Computed values

compound & symmetry & system & theory & mean Nb 3d5/2 binding energy with a core hole [eV] & range of the Nb 3d5/2 binding energies over the sites [eV] \\
\hline
K3Na2Sr3Nb4Mo4O24 & C2 & element: Nb & r²SCAN, with a core hole & 205.50 & 0.02 \\